First-principles data

| Crystal | System | Functional | Remark | Defect level (0/-1) above EV of silicon [eV] |
|---|---|---|---|---|
| a Si vacancy near the interface of Si4O5N2 on Si(001) | 3.4 Å into the Si from interface 1, at a site bonded to 4 Si | DFT (r2SCAN) | one site in one model; a nearby site is lower; a lower state of another sort isn't counted; a broken-symmetry spin state; the same calculation in HSE06 missed its lab check | 0.53 |